## S on C's site near the interface of SiO2 on 4H-SiC(11-20), 2.2 Å into the 4H-SiC from interface 1
HISS results
remark: one site in one model; shallow levels aren't counted
trap charge state in equilibrium with E_F at E_v of 4H-SiC: 1 e
thermodynamically stable charge state with the Fermi level at the 4H-SiC CBM: 0.00 e